amorphous Ta2O5 with 4.7 OH per nm², reaction O-H* + Ru(PhEt)(Et-chd) → O-Ru(Et-chd)(PhEt·H)* (Ru(PhEt)(Et-chd) = (1-ethyl-1,4-cyclohexadiene)(ethylbenzene)ruthenium), 1.27 nm² cell / ωB97M-V//r²SCAN+rVV10 (remark: not checked against measurements; one patch of a glass that a learned potential made; the path runs on past a lower product; the slab has a lower form) / reaction energy (from the separated reactants to the adsorbed products): -1.12 eV
a-Al2O3 with a surface OH coverage of 7.2 per nm², reaction O-H* + AlMe2(OiPr) → O-AlMe(OiPr)* + CH4 (AlMe2(OiPr) = isopropoxodimethylaluminium) at a full inhibitor layer of bis(dimethylamino)dimethylsilane (bound by SiMe2(NMe2)2 + H* → SiC4H12N* + C2H7N; 1.8 per nm²), 1.11 nm² cell / HSE06-D3(BJ)//r²SCAN+rVV10 (remark: not checked against measurements; one patch of a glass that a learned potential made; the slab has a lower form) / transition-state energy (relative to the separated reactants): -0.89 eV / activation barrier (from the adsorbed state): 1.03 eV / shift of the transition-state energy by the inhibitor (inhibited less uninhibited surface, each at its best site): 1.00 eV / reaction energy (from the separated reactants to the adsorbed products): -2.79 eV / reaction energy (from the separated reactants to the separated products): -2.51 eV